Computed values

| Formula | Case | Method | Remark | Solution energy (taking up rock-salt MgO and giving off monoclinic HfO2) [eV per Mg] | Magnitude of the change on doping in the vacuum-level step [eV] |
|---|---|---|---|---|---|
| freestanding (-111)-oriented monoclinic HfO2 (P21/c) thin film with a thickness of 6 cation layers | Mg-doped at the slab center, 1 Mg on Hf sites and 1 oxygen vacancy per 44 Å², unpassivated | LDA on r²SCAN+rVV10 geometries | not checked against measurements | 2.163 | 0.18 |